Calculated properties

(100) Pd3Ag4 surface (Immm, #71), 5.6 Å thick layer
functional: HSE06 hybrid DFT
remark: doubtful: it includes the strain energy of another functional's geometry
specific surface energy: 1.17 J/m²